Ge2Sb2Se2Te3 (Cm, No. 8), +2.4% biaxial strain in the (001) plane / PBEsol (remark: doubtful) / shortest center-to-vertex distance in the Sb coordination polyhedron: 2.879 Å / longest Sb bond length in the first coordination shell: 3.128 Å
ordered Sb2Se1.5Te1.5 (C2/m, No. 12) / rev-vdW-DF2 / shortest center-to-vertex distance in the Sb coordination polyhedron: 2.821 Å / longest Sb bond length in the first coordination shell: 3.159 Å